Computed values

| Formula | Functional | Remark | Result |
|---|---|---|---|
| amorphous Al60Si40 oxide | r²SCAN+rVV10 | a learned potential made the glass | ρ 2.761 g/cm³; tensile modulus 109 GPa; ⟨CN_cation⟩ 4.30; mean bond distance 1.737 Å; per-atom formation energy -3.07 eV per atom |
| amorphous Ge5Te79Se16 | r²SCAN+rVV10 | a learned potential made the glass | ρ 5.462 g/cm³; tensile modulus 17.1 GPa; ⟨CN⟩ 2.24; mean bond distance 2.724 Å; per-atom formation energy 0.0857 eV per atom |
| amorphous 37.8B₂O₃-42.5ZnO-19.7Al₂O₃ (mol%) | r²SCAN+rVV10 | a learned potential made the glass | ρ 3.223 g/cm³; tensile modulus 75.2 GPa; ⟨CN_cation⟩ 3.80; mean bond distance 1.694 Å; per-atom formation energy -2.50 eV per atom |
| amorphous Fe53Co34B13 | r²SCAN | a learned potential made the glass | ρ 7.846 g/cm³; ⟨CN⟩ 12.3; mean bond distance 2.488 Å; per-atom formation energy 0.0401 eV per atom |
| amorphous 66.3ZnO-20.5Ga₂O₃-13.3WO₃ (mol%) | r²SCAN+rVV10 | a learned potential made the glass | ρ 5.701 g/cm³; tensile modulus 85.5 GPa; ⟨CN_cation⟩ 4.39; mean bond distance 1.929 Å; per-atom formation energy -1.85 eV per atom |
| amorphous 52.7Al₂O₃-47.3ZnO (mol%) | r²SCAN+rVV10 | a learned potential made the glass | ρ 3.793 g/cm³; tensile modulus 127 GPa; ⟨CN_cation⟩ 4.39; mean bond distance 1.856 Å; per-atom formation energy -2.78 eV per atom |
| amorphous Zr50Si31Ti19 | r²SCAN | a learned potential made the glass | ρ 5.519 g/cm³; ⟨CN⟩ 11.9; mean bond distance 3.009 Å; per-atom formation energy -0.488 eV per atom |
| Fe₈₂B₁₀P₈ glass | r²SCAN | a learned potential made the glass | ρ 7.266 g/cm³; ⟨CN⟩ 12.2; mean bond distance 2.520 Å; per-atom formation energy -0.00884 eV per atom |
| amorphous Bi68Pb32 oxide | r²SCAN+rVV10 | a learned potential made the glass | ρ 8.053 g/cm³; tensile modulus 31.0 GPa; ⟨CN_cation⟩ 4.47; mean bond distance 2.271 Å; per-atom formation energy -1.23 eV per atom |
| amorphous As₂₀Sn₈Te₄₂Se₃₀ | r²SCAN+rVV10 | a learned potential made the glass | ρ 5.161 g/cm³; tensile modulus 17.5 GPa; ⟨CN⟩ 2.42; mean bond distance 2.629 Å; per-atom formation energy -0.00479 eV per atom |
| amorphous 41.7Ta₂O₅-25Bi₂O₃-33.3PbO (mol%) | r²SCAN+rVV10 | a learned potential made the glass | ρ 8.078 g/cm³; tensile modulus 54.2 GPa; ⟨CN_cation⟩ 5.55; mean bond distance 2.173 Å; per-atom formation energy -2.37 eV per atom |
| amorphous Ge₂₅As₁₀S₆₅ | a learned potential | - | ρ 2.569 g/cm³; number of atoms per unit volume 33.28 atoms/nm³; ⟨r⟩ 2.611 |
| amorphous As50Sb20Te30 | r²SCAN+rVV10 | a learned potential made the glass | ρ 5.567 g/cm³; tensile modulus 27.2 GPa; ⟨CN⟩ 2.78; mean bond distance 2.674 Å; per-atom formation energy 0.0903 eV per atom |
| amorphous Ge50S30Te20 | r²SCAN+rVV10 | a learned potential made the glass | ρ 4.502 g/cm³; tensile modulus 31.5 GPa; ⟨CN⟩ 2.99; mean bond distance 2.504 Å; per-atom formation energy -0.0700 eV per atom |
| amorphous La₀.₉₁Hf₀.₀₉O₁.₃₂₄N₀.₁₄₇ | r²SCAN+rVV10 | a learned potential made the glass | ρ 6.443 g/cm³; tensile modulus 78.6 GPa; ⟨CN_cation⟩ 6.08; mean bond distance 2.428 Å; per-atom formation energy -3.42 eV per atom |
| amorphous Si47Ta38Y15 oxynitride with 40% N | a learned potential | - | ρ 5.348 g/cm³; number of atoms per unit volume 72.88 atoms/nm³; ⟨CN_cation⟩ 4.857 |